With rev-vdW-DF2, we obtain for CCH2CH2CH(O)CHC adsorbed on W(110) a smallest bond length between C of the adsorbate and W of the surface of 2.04 Å, a smallest bond length between O of the adsorbate and W of the surface of 2.09 Å, a smallest bond length between H of the adsorbate and W of the surface of 2.12 Å, a maximum C-C bond length within the adsorbate of 1.54 Å, a d_C–O of the adsorbed species of 1.45 Å and a d_C–H of the adsorbed species of 1.16 Å. Calculations on CO adsorbate on the silicon-terminated (112) face of tetragonal-phase WSi2 with rev-vdW-DF2 yield a smallest bond length between C of the adsorbate and W of the surface of 2.03 Å and a d_C–O of the adsorbed species of 1.17 Å.